Computed values

* ordered Ba0.5Sr2.5SnTe4 (space group Amm2): PBEsol0 (remark: doubtful: it includes the strain energy of another functional's geometry) energy of mixing from Ba3SnTe4 and Sr3SnTe4 in the Pmm2 structure 1.404 meV/atom
* SnSrBa2Te4 (space group Amm2): LDA (remark: doubtful: it includes the strain energy of another functional's geometry) energy of mixing from Ba3SnTe4 and Sr3SnTe4 in the Pmm2 structure 12.55 meV/atom
* ordered Ba1.5Sr1.5SnTe4 (space group Pm): r²SCAN energy of mixing from Ba3SnTe4 and Sr3SnTe4 in the Pmm2 structure 15.87 meV/atom